Simulation summary

amorphous HfO<sub>2</sub> with 6.7 OH per 100 Å² of surface, reaction O-H* + HfCp(NMe2)3 → O-Hf(C5H5)(NMe2)2* + HNMe2 (HfCp(NMe2)3 = (cyclopentadienyl)tris(dimethylamido)hafnium) at a full inhibitor layer of trimethoxy(phenyl)silane (bound by SiPh(OMe)3 + H* → SiC8H11O2* + CH4O; 2.5 per nm²), less one molecule per cell,, lateral cell area: 1.19 nm² by ωB97M-V//r²SCAN+rVV10 (remark: not checked against measurements; a surface atom is drawn up, over an unknown barrier; one patch of a glass that a learned potential made; the reference layer relaxed to a lower form) => adsorbed-product state energy with respect to the isolated reactants -1.03 eV, reaction energy between isolated reactants and isolated products -0.62 eV
bare TiN(100) slab, reaction Ru(EtCp)2 → C14H17Ru* + H* (by C-H scission, on the surface's metal atoms; Ru(EtCp)2 = bis(ethylcyclopentadienyl)ruthenium) at a full inhibitor layer of pentanenitrile (bound by BuCN → C5H8N* + ½ H2; 2.8 per nm²), less one molecule per cell,, lateral cell area: 1.78 nm² by rev-vdW-DF2//r²SCAN+rVV10 (remark: not checked against measurements; its electronic state is in doubt; other bonds change too) => adsorbed-product state energy with respect to the isolated reactants 0.32 eV